We ran PBEsol+SOC on ZnCo3 (P4/mmm) and found that its density of states within about 0.2 eV of the Fermi level is 1.180 states/eV per atom, its largest spin moment on one atom is 1.655 μB and its largest orbital moment on one atom, in size is 0.087 μB.

We ran LDA on Sb substituting for Bi in CaBiS2Cl (C2/m) (1 in 6) (remark: doubtful: it includes the strain energy of another functional's geometry) and found that its substitution energy is 0.26 eV.

When a neutral selenium monovacancy (VSe) (site 1 of 2) in NbHf2Se2Te4 (P3m1) (36-atom host supercell, chemical potentials taken from the elemental phases) is calculated with r²SCAN+D3(BJ), the formation energy is 4.42 eV.

When a selenium substitutional on tellurium (SeTe) (site 4 of 5) in Zn2Hg3Te5 (Cm) (site fraction 1/15) is calculated with HSE06, the substitution energy is -0.08 eV.

We ran SevenNet-0 (machine-learned potential) on H substituting for N in pyrite-type PdN2 (Pa-3) (1 in 32) and found that its substitution energy is -0.25 eV.

When a (111) film of Ni6Y2B (thickness: approx. 9 Å, indexing: ordered cell, substitution: Er for outermost Y) is calculated with HSE06, the density of states within about 0.2 eV of the Fermi level is 0.281 states/eV per atom, the spin polarisation near the Fermi level is 45.15 % and the largest spin moment on one atom is 3.029 μB.

We ran N12 on a hafnium substitutional on yttrium (HfY) in NiRuY2 (P4/mmm) (site fraction 1/16) and found that its substitution energy is -0.53 eV.

When a tantalum substitutional on niobium (TaNb) in CrMo2NbN4 (P3m1) (site fraction 1/4) is calculated with LDA, the density of states within about 0.4 eV of the Fermi level is 0.524 states/eV per atom.

When the (101) facet of In8Ag (I4/mmm) (film thickness 8.2 Å) is calculated with r2SCAN (remark: doubtful), the density of states within about 0.2 eV of the Fermi level is 0.297 states/eV per atom.

When KMnCl3 (potassium manganese chloride) (I4/mcm) is calculated with HSE06, the theoretical widest gap near the Fermi level is 5.414 eV, the theoretical gap between filled and empty levels is 5.414 eV and the largest spin moment on one atom is 4.530 μB. Experimentally, KMnCl3 (β, Pnma) has an ordered moment of 3.78 μB (for Mn, spiral magnetic structure).

We ran PET-OMat-S (machine-learned potential) on Se substituting for S (site 2 of 3) in wurtzite-stannite Cu2ZnGeS4 (Pmn21) (1 in 16) and found that its substitution energy is 0.30 eV.

We ran PET-MAD-S 1.6 (machine-learned potential) on the (11-20) facet of Ga2In2BAs5 (R3m) (film thickness 4.0 Å) and found that its surface energy is 0.36 J/m2.

We ran HISS on Zn2Zr3Sc2 (R3m) and found that its density of states within about 0.4 eV of the Fermi level is 0.429 states/eV per atom.

We ran r2SCAN on a neutral Sb vacancy (7-fold site) in CaCu6Sb4 (P3) (33-atom cell, from the pure elements) and found that its formation energy is 0.51 eV.

When Zn3FeSc4 (P4/mmm) is calculated with PBEsol, the elastic constant C33 is 114.2 GPa, the elastic constant C44 is 61.14 GPa, the Poisson's ratio (Hill average) is 0.296, the longitudinal speed of sound in a polycrystal is 5.357 km/s, the transverse speed of sound in a polycrystal is 2.884 km/s and the elastic Debye temperature is 372.2 K.

We ran r2SCAN on a neutral Y-on-Hf antisite in Y2HfN3 (P-3m1) (24-atom cell, from the pure elements) and found that its formation energy is 0.01 eV.